Simulation summary

crystal	symmetry	system	theory	remark	result
reaction Pd(CO)4(g) → Pd(CO)3(g) + CO(g)	-	-	PBE0-D3(BJ)//ωB97X-D3(BJ)	not checked against measurements	D_0 0.48 eV
the gas-phase dissociation TiMe⁻ → Ti⁻ + CH3	-	-	ωB97M-V//ωB97X-D3(BJ)	not checked against measurements	reaction energy for dissociation at 0 K 2.80 eV
amorphous InGaZnO4 with a low mass density of 5.53 g cm⁻³	-	Zn atom (bonded to 4 O at 1.88 to 2.16 Å), defect-free, quenched sample 1	r2SCAN meta-GGA	such values missed their lab check; a learned potential made the glass; the sign means little, as η is near 1	⁶⁷Zn C_Q -25.8 MHz; η (EFG) 0.97
NiAl	Pm-3m	step along [1-10] on the (110) surface, unreconstructed, one layer high, from the vicinal (4 4 -1) surface with terraces 11.4 Å wide, second lowest-energy edge termination in PBEsol at midway chemical potentials, whose least coordinated atom is Ni with 7 neighbours, with 0.5 fewer Al atoms per period than the crystal and its terraces would have	RPBE on rescaled PBEsol geometries	such dipoles came out smaller than the few measured ones	step-induced dipole moment μ per edge repeat (μ > 0 lowers the work function) 0.118 D
SiO2 on Si(001) under 1.5% biaxial tension	-	O atom (bonded to 2 Si at 1.60 to 1.62 Å with an angle of 149°; 4.3 Å from the defect's centre; 4.2 Å into the amorphous SiO2 from the interface) at interstitial H (charge -1; 5.3 Å into the amorphous SiO2 from the interface) in a stack	HSE06 hybrid DFT	one small model of the interface	ground-state O partial charge from intrinsic atomic orbitals -0.93 e
gaseous GaH3(NMe3)	-	name: trihydrido(trimethylamine)gallium	ωB97M-V//ωB97X-D3(BJ)	the ion is at best metastable	contribution of gallium 4p atomic orbitals to the molecular orbital holding the excess electron in the dissociated anion 81 %; contribution of gallium 4s atomic orbitals to the molecular orbital holding the excess electron in the dissociated anion 9 %; contribution of hydrogen 1s atomic orbitals to the molecular orbital holding the excess electron in the dissociated anion 7 %; RMS radius of the excess-electron orbital in the fragmented anion 2.2 Å
free-standing (-101) slab of monoclinic (P21/c) Hf0.5Zr0.5O2 with 8 cation layers	-	Hf and Zr in alternate planes, bare	one-shot HSE06 on r2SCAN+rVV10 orbitals and geometries	this method missed its lab check; the k-mesh can miss a band edge	E_vac − E_VBM(bulk) averaged over both surfaces 7.44 eV
the aqueous cleavage of the Si-O bond of SiF2-O in the ring SiF2O(SiH2O) (a cluster model of strained SiO2) by acid hydrolysis with H3O⁺	-	3 further explicit waters, etchant at 1 mol/L, associative path	ωB97M-V/SMD//B3LYP-D4	this method missed its lab check; rough, as its top isn't a saddle; probably too high, as the hydronium must stay beside the bond	Gibbs free energy barrier at 25 °C (largest rise from the reactants or any preceding minimum) 37.3 kJ mol⁻¹; log10 of the Eyring rate constant per bond (s⁻¹) at 25 °C and 1 M etchant 6.3; base-10 logarithm of the second-order rate constant per bond in L/(mol·s) from the Eyring equation at 25 °C and infinite dilution 6.3